one-shot HSE06 on r2SCAN+rVV10 orbitals and geometries run on freestanding Hf0.5Zr0.5O2 membrane with (101) faces and 8 cation layers, derived from the polar oIII polymorph (Pca2_1), polarization along c, alternating Hf/Zr cation planes, 37 Å² surface cell with 3 O added per face in a peroxo configuration (remark: not checked against measurements; includes the effect of the field from its faces' net charge; the bare film is only metastable) finished: peroxide formation energy per added O, referenced to the clean slab and O2 (negative = exothermic) = 0.437 eV
r2SCAN+rVV10 run on T-phase (P42/nmc) ZrO2 (112) film with 8 layers of metal ions and vacuum on both sides, indices referred to a 3.6 × 3.6 × 5.2 Å cell, 1 × (2 N substituting for 3 O) per 37 Å² surface cell on each side (remark: not checked against measurements; the bare film is only metastable; it may have no barrier to the lower form; only metastable) finished: formation energy from the clean slab per 2 N substituted for 3 O (NH3 consumed, H2O released, negative if exothermic) = 4.458 eV, ΔIP vs. bare film (bulk VBM reference, mean of both surfaces) = -1.06 eV